Calculated properties

Calculations on the H interstitial at the SiO2/Si0.75Ge0.25(110) interface (Si0.75Ge0.25 strained to Si) (0.1 Å into the Si0.75Ge0.25 from interface 2, bonded to 1 O at charge +1, bonded to 1 Si at charge -1) with TASK (remark: one site in one model; shallow levels aren't counted; its depth differs with its charge) yield an equilibrium charge state with EF = E_VBM of Si0.75Ge0.25 of 1 e and a most stable defect charge when the Fermi energy is at the bottom of the Si0.75Ge0.25 conduction band of -1 e.

Calculations on a Si dangling bond (backed by one Ge, one O and one Si) with added O near the interface of HfO2/SiO2 on Si0.75Ge0.25(001) strained to Si (0.6 Å beneath interface 1 in Si0.75Ge0.25, upper (001) Si0.75Ge0.25–SiO2 interface) with HISS (remark: one site in one model; shallow levels aren't counted; a lower structure may be missing; the passivant also bonds to other atoms; the defect moves or rebonds away from this site) yield an equilibrium charge state with EF = E_VBM of Si0.75Ge0.25 of 1 e and a most stable defect charge when the Fermi energy is at the bottom of the Si0.75Ge0.25 conduction band of -1 e.

Calculations on H_i near the interface of Si0.75Ge0.25 pseudomorphically grown on Si(001) (depth 4.1 Å in Si (interface 1), bonded to 2 Si in charge state +1 and to 1 Si in charge state -1) with TASK (remark: one site in one model; shallow levels aren't counted; its depth differs with its charge) yield an equilibrium charge state with EF = E_VBM of Si0.75Ge0.25 of 1 e and a most stable defect charge when the Fermi energy is at the bottom of the Si0.75Ge0.25 conduction band of -1 e.